Calculated properties

orthorhombic Ti3Ru (Immm), biaxially strained by -2% in the (001) plane / DFT (r2SCAN) / average DOS within approximately ±0.2 eV of the Fermi level 1.012 states/eV per atom / mean magnitude of the group velocity on the Fermi surface 2.755 10⁵ m/s / strain energy E_s 12.11 meV per atom / direction-averaged in-plane stress σ_ip (positive for tension) -6.375 GPa
CrMnCoSi (F-43m) / DFT (r2SCAN) (remark: doubtful: the run may have ended in a false, metastable or unconverged electronic or spin state) / heat of formation -0.09 eV atom⁻¹